Calculated properties

r2SCAN on HSE06 geometries predicts that Ga on Al's site next to La on Al's site in α-Al2O3 (R-3c) (charge -1, spin 1/2, about C1 symmetry) (remark: this charge is never the stable one) has a combined contribution of all aluminum atoms to the net spin magnetisation of 0.03 electrons, a combined contribution of all gallium atoms to the net spin magnetisation of 0.44 electrons, a combined contribution of all lanthanum atoms to the net spin magnetisation of 0.00 electrons and a combined contribution of all oxygen atoms to the net spin magnetisation of 0.53 electrons.

HSE06 gives the Li-Y pair (Li_Al–Y_Al) in aluminum nitride (charge -1, spin 1/2, about Cs symmetry) a combined contribution of all aluminum atoms to the net spin magnetisation of 0.01 electrons, a combined contribution of all lithium atoms to the net spin magnetisation of 0.01 electrons, a combined contribution of all nitrogen atoms to the net spin magnetisation of 0.96 electrons and a combined contribution of all yttrium atoms to the net spin magnetisation of 0.02 electrons.